CH$_2$NH(a) → CH$_2$(a) + NH(a) on the ruthenium (0001) surface by optB88-vdW//rev-vdW-DF2 (remark: not checked against measurements) => reaction energy (each species adsorbed separately) -0.77 eV
*SiHBr$_3$ → *SiBr$_3$ + *H over W(110) by rev-vdW-DF2 (remark: not checked against measurements) => reaction energy (each species adsorbed separately) -2.16 eV
reaction SiH2N(CH3)2* → SiHN(CH3)2* + H* on Si-terminated ZrSi2(021) (axes c < a < b) by r²SCAN+rVV10//rev-vdW-DF2 (remark: not checked against measurements) => reaction energy (each species adsorbed separately) -0.40 eV
surface reaction SiBrI$_2$_ads → SiBrI_ads + I_ads on C54-type TiSi$_2$(131) terminated by both Si and Ti atoms (axis convention a < b < c) by rev-vdW-DF2 (remark: not checked against measurements; a bond is so stretched that an adsorbate may be little more than its pieces) => reaction energy (each species adsorbed separately) -1.16 eV
clean (10$\bar{1}$0) face of AlN, reaction Ga(CH3)3(g) → Ga(CH3)2* + CH3* (dissociative adsorption; Ga(CH3)2 goes to the N atom and CH3 to the Al atom) at two bonded surface atoms (bare Al and bare N), 1.23 nm² cell by rev-vdW-DF2//r²SCAN+rVV10 (remark: not checked against measurements) => reaction energy (from the separated reactants to the product) -2.25 eV
*CH$_3$OH → *CH$_3$O + *H over Mo(110) by rev-vdW-DF2 (remark: not checked against measurements) => reaction energy (each species adsorbed separately) -1.57 eV
a-Al$_2$O$_3$ (7.2 OH/nm²), reaction O-H* + SiMe3(NMe2) → O-SiMe3* + HNMe2 (SiMe3(NMe2) = (dimethylamino)trimethylsilane), 1.11 nm² cell by ωB97M-V//r²SCAN+rVV10 (remark: not checked against measurements; one patch of a glass that a learned potential made; the gaseous product is hardly bound there; the slab has a lower form) => reaction energy (from the separated reactants to the adsorbed products) -0.47 eV
the reaction SiClCH3* → SiCH3* + Cl* on Ni/Si-terminated NiSi(111) by RPBE//rev-vdW-DF2 (remark: not checked against measurements) => reaction energy (each species adsorbed separately) -0.78 eV